With GGA-PBEsol, we obtain for Mg2CuO3 [P-3m1, No. 164] a density of 4.747 g/cm³, a mean nearest-neighbour distance of 2.096 angstrom, a lattice parameter a of 2.987 angstrom, a cell length c of 7.251 angstrom and an average distance from the Cu site to its 6 nearest neighbors of 2.121 angstrom.

With GGA-PBE, we obtain for In3AlPSb3 [Pmm2, No. 25] a density of 4.950 g/cm³, a mean nearest-neighbour distance of 2.716 angstrom, a lattice parameter a of 4.494 angstrom, a cell length b of 4.495 angstrom, a cell length c of 12.75 angstrom and an average distance from the P site to its 4 nearest neighbors of 2.649 angstrom.

With GGA-PBE, we obtain for AgTlB4C4 [P2/m, No. 10] a density of 5.298 g/cm³, a mean nearest-neighbour distance of 1.744 angstrom, a lattice parameter a of 4.641 angstrom, a cell length b of 2.771 angstrom, a cell length c of 10.09 angstrom and a β (conventional cell) of 102.7 deg.

Calculations on KLiTa2O6 [Cmmm, No. 65] with GGA-PBE yield a density of 6.583 g/cm³, a mean nearest-neighbour distance of 2.144 angstrom, a lattice parameter a of 7.955 angstrom, a cell length b of 8.000 angstrom, a cell length c of 3.995 angstrom and an average distance from the K site to its 8 nearest neighbors of 2.786 angstrom.

With r2SCAN meta-GGA, we obtain for KPbCl3 [Pm-3m, No. 221] a density of 3.253 g/cm³, a mean nearest-neighbour distance of 3.057 angstrom, a lattice parameter a of 5.646 angstrom and an average distance from the Cl site to its 2 nearest neighbors of 2.823 angstrom.

Calculations on Ag3Au [P4/mmm, No. 123] with GGA-PBEsol yield a density of 12.95 g/cm³, a mean nearest-neighbour distance of 2.854 angstrom, a lattice parameter a of 2.854 angstrom, a cell length c of 8.196 angstrom and an average distance from the Au site to its 10 nearest neighbors of 2.871 angstrom.

With GGA-PBEsol, we obtain for NiCoB2 [Pmn21] a density of 7.506 g/cm³, a mean nearest-neighbour distance of 1.943 angstrom, a lattice parameter a of 2.971 angstrom, a cell length b of 5.346 angstrom, a cell length c of 3.879 angstrom and an average distance from the Ni site to its 7 nearest neighbors of 2.139 angstrom.

Calculations on Co [P4_132, No. 213] with GGA-PBEsol yield a density of 9.265 g/cm³, a mean nearest-neighbour distance of 2.338 angstrom, a lattice parameter a of 5.956 angstrom and an average distance from the Co site to its 12 nearest neighbors of 2.462 angstrom. Experimentally, it has a = 6.097 Å (ε (β-Mn type)). Experimentally, Co (α) has a density of 8.9 g/cm³ (293 K).

Calculations on WTa2Ge2Si4 [C2, No. 5] with GGA-PBE yield a density of 9.930 g/cm³, a mean nearest-neighbour distance of 2.580 angstrom, a lattice parameter a of 4.808 angstrom, a cell length b of 8.418 angstrom, a cell length c of 6.638 angstrom and a β (conventional cell) of 90.13 deg.

With r2SCAN meta-GGA, we obtain for Li2AuSb [F-43m, No. 216] a density of 7.882 g/cm³, a mean nearest-neighbour distance of 2.834 angstrom, a lattice parameter a of 6.544 angstrom and an average distance from the Au site to its 8 nearest neighbors of 2.834 angstrom. Experimentally, Li2AuSb (F-43m) has a = 6.441 Å (ordered Zintl phase).

Calculations on Ga5AlAs6 [Cm, No. 8] with GGA-PBE yield a density of 4.812 g/cm³, a mean nearest-neighbour distance of 2.484 angstrom, a lattice parameter a of 15.08 angstrom, a cell length b of 4.056 angstrom, a cell length c of 9.681 angstrom and a β (conventional cell) of 105.9 deg.

With PBE+D3(BJ), we obtain for Hf2SeTe3 [P3m1] a density of 8.134 g/cm³, a mean nearest-neighbour distance of 2.819 angstrom, a lattice parameter a of 3.792 angstrom, a cell length c of 13.42 angstrom and an average distance from the Hf site to its 6 nearest neighbors of 2.838 angstrom.

With GGA-PBEsol, we obtain for GeV7C7Sn [P3m1, No. 156] a density of 5.320 g/cm³, a mean nearest-neighbour distance of 1.985 angstrom, a lattice parameter a of 3.343 angstrom, a cell length c of 20.39 angstrom and an average distance from the V site to its first coordination shell of 1.969 angstrom.

Calculations on In2AuSb3 [Cm, No. 8] (P1 order) with GGA-PBEsol yield a density of 6.734 g/cm³, a mean nearest-neighbour distance of 2.720 angstrom, a lattice parameter a of 7.831 angstrom, a cell length b of 13.48 angstrom, a cell length c of 7.876 angstrom and a β (conventional cell) of 110.0 deg.

Calculations on Ga2CO [P3m1] with GGA-PBE yield a density of 5.431 g/cm³, a mean nearest-neighbour distance of 1.990 angstrom, a lattice parameter a of 3.336 angstrom, a cell length c of 5.311 angstrom and an average distance from the Ga site to its 4 nearest neighbors of 2.031 angstrom.

With GGA-PBEsol, we obtain for Mg3Cd [Pm-3m, No. 221] (+1.6% uniaxial strain along [001]) a density of 3.589 g/cm³, a mean nearest-neighbour distance of 3.096 angstrom, a shortest Mg–X distance (X in the first shell) of 3.096 angstrom, a first-shell Mg bond distance (max.) of 3.130 angstrom and a strain averaged over the two transverse directions of -0.574 %.